First-principles data

Ti2AlC MAX phase, substitutional Sc on the Ti site (Sc_Ti), doped with 25% scandium; GGA-PBEsol; density of states within about 0.4 eV of the Fermi level 0.518 states/eV per atom
Al1 Au4 Ga3 Sr2 (space group P-4m2), neutral Ga interstitial (Ga_i), supercell of 30 atoms; TM; density of states within about 0.4 eV of the Fermi level 0.406 states/eV per atom
Zr5TaZn4 (space group P4/mmm), neutral Zr vacancy (site 1 of 3), 40-atom cell; GGA-PBEsol; density of states within about 0.4 eV of the Fermi level 0.912 states/eV per atom
A15 V3Ir, substitutional Pb on the Ir site (Pb_Ir), doped with 25% lead; GGA-PBEsol; density of states within about 0.4 eV of the Fermi level 1.040 states/eV per atom
Cu2 Ta3 (space group I4/mmm), neutral Ta monovacancy (V_Ta) (14-fold site), supercell of 25 atoms; SG4; density of states within about 0.4 eV of the Fermi level 0.611 states/eV per atom
Zr2GaN (space group R3m), neutral Zr vacancy (site 1 of 2), 28-atom cell; AM05; density of states within about 0.4 eV of the Fermi level 0.420 states/eV per atom
Ag2 Al3 Sr1 (space group P6/mmm), neutral Al monovacancy (V_Al), supercell of 36 atoms; HSE; density of states within about 0.4 eV of the Fermi level 0.278 states/eV per atom
Bi2 Ga1 Hf6 (space group P-62m), neutral antisite Hf on the Bi sublattice (Hf_Bi), supercell of 27 atoms; r²SCAN; density of states within about 0.4 eV of the Fermi level 0.550 states/eV per atom
Pt5NiCu6 (space group Immm), neutral Ni-on-Pt antisite (site 1 of 3), 36-atom cell; WC; density of states within about 0.4 eV of the Fermi level 1.277 states/eV per atom
Ge2 La2 Mg1 (space group P4/mbm), neutral La interstitial (La_i), supercell of 30 atoms; SCAN+rVV10; density of states within about 0.4 eV of the Fermi level 0.411 states/eV per atom
Ni9 Sb1 Ti2 (space group P4/mmm); LDA; density of states within about 0.4 eV of the Fermi level 0.492 states/eV per atom
Ni1 Pt4 Ru1 (space group Amm2); r²SCAN; density of states within about 0.4 eV of the Fermi level 1.010 states/eV per atom; spin polarisation near the Fermi level -8.54 %; largest spin moment on one atom 1.413 μB
1T-HfTe2 (space group P-3m1), Mg substituting for Hf, 1 in 9; HSE12; density of states within about 0.4 eV of the Fermi level 0.237 states/eV per atom
Ga3 Hf4 V1 (space group I4/mcm); HSE; density of states within about 0.4 eV of the Fermi level 0.713 states/eV per atom
Al1 Ru6 Ti5 (space group Immm), neutral C interstitial defect (C_i), supercell of 24 atoms; r²SCAN; density of states within about 0.4 eV of the Fermi level 0.341 states/eV per atom
Cu3 Ta1 Zn2 (space group P4/mmm), substitutional Ti on the Ta site (Ti_Ta), site fraction 1/4; r²SCAN; density of states within about 0.4 eV of the Fermi level 0.434 states/eV per atom
Nb6IrSn (space group Pm-3), Sb substituting for Sn, 1 in 4; vdW-DF3-opt2; density of states within about 0.4 eV of the Fermi level 1.086 states/eV per atom
ZrSc3N4 (space group Pm-3m); rev-vdW-DF2; density of states within about 0.4 eV of the Fermi level 0.155 states/eV per atom
N6 Ti5 Zr1 (space group P4/mmm), neutral N interstitial (N_i), supercell of 48 atoms; r²SCAN; density of states within about 0.4 eV of the Fermi level 0.386 states/eV per atom
Ca1 Cu1 Mg1 (space group P4/nmm); GGA-PBEsol; density of states within about 0.4 eV of the Fermi level 0.577 states/eV per atom; shear modulus (Hill average) 21.34 GPa; Young's modulus (Hill average) 54.75 GPa; elastic constant C11 62.87 GPa; elastic constant C12 31.84 GPa; elastic constant C13 31.03 GPa
Cr2 Cu1 Te4 (space group I4_1/amd); GGA-PBEsol; density of states within about 0.4 eV of the Fermi level 0.296 states/eV per atom; spin polarisation near the Fermi level 41.18 %; largest spin moment on one atom 2.892 μB [experiment: Cr2 Cu1 Te4 (spinel, Fd-3m): ordered moment = 1.982 μB (for Cr, 298 K, B site)]
V2NbTa2C5 (space group R3m), neutral Nb-on-Ta antisite (site 2 of 2), 40-atom cell; r²SCAN; density of states within about 0.4 eV of the Fermi level 0.433 states/eV per atom
Ag1 Au1 In4 (space group I422); r²SCAN (remark: doubtful); density of states within about 0.4 eV of the Fermi level 0.324 states/eV per atom
Ti3Mo2Pt (space group P4/mmm), neutral Pt-on-Mo antisite, 24-atom cell; r²SCAN; density of states within about 0.4 eV of the Fermi level 0.784 states/eV per atom